compound & case & functional & remark & result \\
\hline
the reaction Rh(Me-amd)(CO)2* → Rh(CH3NC(CH3)NCH2)(CO)2* + H* on Rh(111) precovered with 5.7 NH per nm² & 1.57 nm² cell, Me-amd: N,N'-dimethylacetamidinate & harmonic transition-state theory on optB88-vdW//rev-vdW-DF2 & the same calculation in rev-vdW-DF2 missed its lab check on clean surfaces' barriers; may be too fast, as any rise to the separated fragments isn't counted & log10 of the rate constant of the forward reaction in s⁻¹ at 200 °C 3.3; log10 of the rate constant of the forward reaction in s⁻¹ at 300 °C 4.6; log10 of the rate constant of the forward reaction in s⁻¹ at 400 °C 5.6; log10 of the probability of reaction per impinging gas molecule at 300 °C, provided the layer does not block it 0.0 \\
Ir(CH$_2$CHCH$_2$)(CO)$_3$* → Ir(CH$_2$CHCH)(CO)$_3$* + H* on Ir(211) already carrying 7.7 × 10¹⁴ O adatoms/cm² & 1.82 nm² cell & harmonic transition-state theory on r2SCAN+rVV10//rev-vdW-DF2 & the same calculation in rev-vdW-DF2 missed its lab check on clean surfaces' barriers; an adsorbed state may be short-lived; it may split as it lands; a lower path, on which other bonds change too, may exist; the path may rise further; only an estimate, as no saddle converged; may be too fast, as any rise to the separated fragments isn't counted & log10 of the rate constant of the forward reaction in s⁻¹ at 200 °C 5.4; log10 of the rate constant of the forward reaction in s⁻¹ at 300 °C 6.6; log10 of the rate constant of the forward reaction in s⁻¹ at 400 °C 7.5 \\